| Crystal | System | Functional | Remark | Quadrupole coupling C_Q of ⁶⁷Zn [MHz] |
|---|---|---|---|---|
| a-InGaZnO₄ model prepared by cooling at 270 K/ps | Zn atom (bonded to 4 O; 3.69 Å from the defect) at an O vacancy holding one H (charge +1; as H on metal; the missing O was bonded to 2 In, 1 Ga and 1 Zn; nearest metals Ga at 1.8 Å, Zn at 2.2 Å, In at 2.6 Å, In at 2.8 Å and Ga at 3.3 Å) | LAK on r2SCAN geometries | such values missed their lab check; a learned potential made the glass | 25.4 |